| compound | space group | case | functional | remark | result |
|---|---|---|---|---|---|
| the transition state in the aqueous cleavage of the Hf-O bond of Hf(OH)3-OHf(OH)3 (a cluster model of HfO2) by water | - | 6 further explicit waters, in pure water, hydrolysis; at this point: Hf-O breaks | ωB97M-V/SMD//B3LYP-D4 | - | Wiberg bond index of the Hf–O bond to the leaving group 0.09; IAO partial charge of the central Hf 1.72 e; leaving O atom charge (IAO) -0.85 e |
| dissociative electron attachment to gas-phase Nb(CF3)Cl4 yielding Nb(CF3)Cl3⁻ + Cl | - | - | PBE0-D3(BJ)//ωB97X-D3(BJ) | not checked against measurements | reaction threshold energy from thermochemistry at 0 K 0.21 eV |
| (101) surface of α-cristobalite SiO2 with 4.9 Q³ silanols/nm² | - | band of the Si-O stretch of OH bonded to Si (mixed with the motion of the slab's own bonds; the higher in wavenumber of 2 such; 2 modes per cell) at the reacting site after the step O-SiMe3* + HfCl4 → O-HfCl3* + SiMe3Cl (earlier: SiMe3(NMe2) binds at O-H and loses NMe2 as HNMe2), 1.6 nm² cell | GGA-PBEsol | the product may have lower forms | ⟨d⟩ of the stretching bonds 1.624 Å |
| polar Pca2_1 Hf0.5Zr0.5O2(001) slab between two RuAl(110) electrodes held at the same potential | - | 8 cation planes thick, ordered alloy, CsCl-type RuAl strained to fit the film, abrupt single-domain model, polarization counted from cubic fluorite, with 1/2 O removed and 1/2 F added for each outermost cation at its top interface, polarized toward the top interface | r2SCAN+rVV10 | not checked against measurements | out-of-plane E-field in the film (negative if depolarizing) 3.2 MV/cm |
| the reaction CH3CH* + O* → CH3C* + OH* on Ir(100) | - | - | harmonic transition-state theory on optB88-vdW//rev-vdW-DF2 | the same calculation in rev-vdW-DF2 missed its lab check on barriers | base-10 logarithm of the per-site reverse rate constant in s⁻¹ at 300 °C and unit coverages 3.1 |
| diamond-cubic Ge | Fd-3m, No. 227 | carbon–gallium complex (C_Ge–Ga_Ge), at the measured lattice, charge -1, C3v symmetry, atom: the defect's C, with 3 Ge and 1 Ga as neighbours | r²SCAN | - | largest principal self-force constant with all other atoms frozen 11.3 eV/Å²; on-site IFC (intermediate axis, other atoms fixed) 11.3 eV/Å²; smallest eigenvalue of the on-site force-constant matrix with all other atoms held fixed 11.3 eV/Å² |
| a-InGaO (In:Ga = 1:1) | - | In atom (bonded to 5 O; 3.84 Å from the defect) (the lower in shift of 2 such) at an O vacancy holding one H (charge +1; as H on metal; the missing O was bonded to 1 In and 2 Ga; nearest metals Ga at 1.6 Å, In at 2.1 Å, Ga at 2.1 Å, In at 3.5 Å and Ga at 3.7 Å) | r²SCAN | not checked against measurements; a learned potential made the glass; without the cell's charged background, about 0.2 eV higher per unit of positive charge; with the core hole its sign may differ | initial-state chemical shift of the In 1s binding energy from its mean in the defect-free film -0.10 eV; initial-state In 1s core-level binding energy shift relative to the same atom in the defect-free structure 0.09 eV |
| amorphous In-Ga-Zn oxide (In:Ga:Zn = 2:1:2) | - | In atom (bonded to 6 O at 2.10 to 2.27 Å), defect-free, quenched sample 5 | LAK on r2SCAN geometries | such values missed their lab check, which had only other elements; a learned potential made the glass | C_Q (e²qQ/h) of ¹¹⁵In 179 MHz |
| amorphous oxide with a metal composition of In:Ga:Zn = 5:1:6 | - | O atom (bonded to 1 In and 3 Zn; 2.92 Å from the defect) at an O vacancy with one H 2.6 Å away (charge -1; as H on metal; the missing O was bonded to 2 In and 2 Zn; the metals nearest to the vacant site are In at 1.6 Å, In at 1.9 Å, Zn at 2.6 Å, Zn at 2.7 Å and Zn at 2.9 Å) | LAK on r2SCAN geometries | such values missed their lab check; a learned potential made the glass; it may ionize in a larger cell; metals trap two of the electrons, and in HSE06 such forms are almost never as stable as charge +1 | ¹⁷O C_Q -1.67 MHz |
| missing N atom near the interface of an Al2SiO5 film on GaN(0001) | - | 6.1 Å into the GaN from interface 2, the N face, (000-1), of GaN against Al2SiO5, at a site bonded to 4 Ga | TASK | one site in one model; shallow levels aren't counted | lowest-energy charge state with the Fermi level at the GaN valence band edge 3 e; q(EF = E_CBM), GaN -1 e |
| clean Cu(111) | - | Cl atom (bonded to Si) of intact adsorbed SiCl3, coverage 1.14 per nm² | r2SCAN ΔSCF on r2SCAN+rVV10 geometries | its lab check passed, but had no case like this | BE(Cl 2p3/2) relative to the Fermi edge with single-line experimental calibration 199.08 eV |
| a-InZnO (In:Zn = 1:1) | - | Zn atom (bonded to 4 O; 3.02 Å from the defect) at an O vacancy holding one H (charge -1; as H on metal; the missing O was bonded to 1 In and 2 Zn; nearest metals Zn at 1.7 Å, Zn at 1.9 Å, In at 2.1 Å, Zn at 3.3 Å and Zn at 3.5 Å) | r²SCAN | not checked against measurements; a learned potential made the glass; it may ionize in a larger cell; metals trap two of the electrons, and in HSE06 such forms are almost never as stable as charge +1; without the cell's charged background, about 0.2 eV higher per unit of positive charge; with the core hole its sign may differ | initial-state chemical shift of the Zn 1s binding energy from its mean in the defect-free film 0.00 eV; initial-state Zn 1s core-level binding energy shift relative to the same atom in the defect-free structure 0.03 eV |
| bare wurtzite ZnO(10-10) | - | Ti atom (in Cl2Ti; bonded to 2 Cl, and to 4 O of the surface) of the adsorbed product of the step TiCl3* → TiCl2* + Cl* (earlier: TiCl4 dissociates at its bond to Cl), coverage 0.75 per nm² | r2SCAN on r2SCAN+rVV10 geometries | the product may have lower forms; less sure, as electrons probably drifted into a level that the hole pulls down | Bader atomic charge q(Ti) in the core-hole final state, hole charge counted 1.96 e; adsorbate Bader electron gain in the core-hole state (overstates charge transfer) 1.02 |
| Al7BN8 | Cm, No. 8 | scandium at the aluminum position (Sc_Al), an ordered alloy, on the 4b site with 4 N neighbours at a mean 1.90 Å | HSE | less sure for a partly filled d or f shell; the carriers may be the host's own; a charge may not be stable; the host's gap may be too narrow | (-/2-) level relative to the valence band maximum 4.71 eV; (-/2-) level's depth below the conduction band minimum 0.34 eV |
| an O vacancy with added S near the interface of amorphous Al2O3 on β-Ga2O3(-201) | - | 1.1 Å into the amorphous Al2O3 from interface 1 | HSE | one site in one model; a metastable level; the glass itself may hold the carrier; the passivant doesn't stay bonded at the defect; includes a wider rearrangement of the stack; this method missed its lab check | ε(+5/+4) − E_VBM(β-Ga2O3) 0.98 eV |
| zinc diffusion along the (11-24)[1-100] symmetric tilt grain boundary in hexagonal close-packed ruthenium | - | - | GGA-PBEsol | the same calculation in r2SCAN missed its lab check | E_segr vs the solute in its ground-state site in bulk Ru (<0 = bound) -0.75 eV |
| OH-terminated amorphous HfO2 (6.7 OH nm⁻²) | - | band of the Hf-O stretch of OH bonded to two Hf (one mode per cell) at the reacting site after the step O-H* + HfCl4 → O-HfCl3* + HCl, 1.2 nm² cell | rev-vdW-DF2 | such values missed their lab check in r2SCAN+rVV10; one small patch, and a learned potential made the glass; the product may have lower forms; less sure, as it couples to atoms that were held | harm. freq. 527 cm-1 |
| Ag | Fm-3m | dissolved Al | r²SCAN | this method missed its lab check on differences between solutes | equilibrium activation enthalpy of vacancy-assisted diffusion, with its most stable site as the zero of energy 1.31 eV |
| vacancy-mediated diffusion of substitutional Zn paired with a vacancy on the Al sublattice along the Σ3 (111)[1-10] symmetric tilt boundary of CsCl-type IrAl | - | - | r²SCAN | not checked against measurements | E_segr vs the same defect in bulk IrAl (<0 = bound) 2.06 eV |
| H-saturated Si(100)-2×1 (two H per dimer, one on each Si) | - | band of the Mo-Cl stretch of Cl bonded to Mo (one mode per cell) at the reacting site after the step Si-H* + MoOCl4 → Si-MoOCl3* + HCl, 1.2 nm² cell | r2SCAN+rVV10 | not checked against measurements; the product may have lower forms | IIR per cell (E ⊥ surface) 92 km/mol |
| gas-phase ligand-exchange intermediate (reactants Mo(CH3)3F3 + Al(CH3)3, products Mo(CH3)4F2 + Al(CH3)2F) | - | singlet, with both the old and the new bonds | ωB97X-D3(BJ) | - | d(Al–F) for the bond formed by the reaction 1.76 Å; Al-F Mayer bond order (bond formed by the reaction) 0.64 |
| amorphous LaAlO3 | - | reaction Al-O + H2 → Al-H + H-O of one molecule with one Al-O bond, at one 1.71 Å bond picked for a low product, with the attacked Al bonded to 4 O, and the leaving O to 1 Al and 2 La at angles of 128° and 130° to the bond, in the product | r2SCAN+rVV10 | a learned potential made the glass; other bonds change too; the molecule splits at another bond first; the attacked bond doesn't fully break | Bader atomic charge Q of the attacked aluminum centre 2.46 e; net Bader charge on the departing O -1.49 e; net atomic charge of the molecule's attacking H from Bader analysis -0.72 e; net Bader charge on the transferring H 0.64 e |
| Zn4SeS3 | P-43m, No. 215 | germanium at the sulfur position (Ge_S), an ordered alloy | DD-RSH-CAM | - | zero-phonon energy for hole capture at a centre of charge -1 2.34 eV; relaxation energy for hole capture in charge state -1 0.51 eV; mean phonon energy of the q → q + 1 hole-capture transition with q = -1 23 meV; lower limit on the Huang–Rhys factor for hole capture by a center of charge -1 21.7; classical barrier for nonradiative hole capture in charge state -1 1.67 eV; PL band maximum ħω_max for radiative capture of a VBM hole in charge state -1 1.84 eV |
| amorphous oxide with a metal composition of In:Ga:Zn = 4:1:1 | - | O atom (bonded to 2 In, 1 Ga and 1 Zn; 3.46 Å from the defect) at an O vacancy (charge +2; the missing O was bonded to 2 In and 1 Ga; nearest metals In at 2.3 Å, Ga at 2.6 Å, In at 2.8 Å, Zn at 3.0 Å and In at 3.8 Å) | HSE06 on r2SCAN geometries | such values missed their lab check; a learned potential made the glass | ¹⁷O C_Q 2.08 MHz |